DFT results

Formula  Space group  Functional  Remark  Density of states within about 0.2 eV of the Fermi level [states/eV per atom]
Ga3PNSb  No. 156  PBEsol+D3(BJ)  doubtful  0.175